First-principles data

Compound, Case, Functional, Remark, ⁶⁹Ga isotropic hyperfine coupling [MHz], ⁶⁹Ga anisotropic hyperfine parameter b (A∥ = a + 2b) [MHz]
hexagonal GaN, "As dopant on a N site neighboring a Mn dopant on a Ga site (As_{N}–Mn_{Ga}), charge +1, spin 3/2, about Cs symmetry, nucleus: Ga with 4 N at 1.91 to 1.97 Å, 2.84 Å from the atom with the most spin, mean of 2 alike", DD-PBE0 on HSE06 geometries, the isotropic part lacks core polarization, 13.5, 1.03